## amorphous Si3N4 with 4.3 NH2 and 4.3 NH per nm², etch step (*N)2(*NH)SiF + HF(g) + H2O(g) → (*N)(*NH)SiF2 + *NH + H2O(g) (HF breaking the Si-N back bond (to *N), with H2O as the proton's relay), at the Si that starts bonded to F at 1.61, N at 1.70, N at 1.78 and N at 1.82 Å, whose 1.78 Å bond breaks, 1.16 nm² cell
r2SCAN+rVV10 results
remark: not checked against measurements; one patch of a glass that a learned potential made; one site of one small amorphous model; the surface is metastable, as it has a lower form
E_coads (both molecules before reaction, negative when bound): -1.66 eV

## α-cristobalite SiO2(101) surface with 4.9 single silanols/nm², etch step (*O)3Si(CH3) + HF(g) + H2O(g) → (*O)3SiF + CH4(g) + H2O(g) (HF replacing CH3, with H2O as the proton's relay), simulation cell of 1.63 nm²
rev-vdW-DF2//r2SCAN+rVV10 results
remark: not checked against measurements
E_coads (both molecules before reaction, negative when bound): -1.32 eV
rxn energy (sep. reactants → sep. products, best site found): -1.37 eV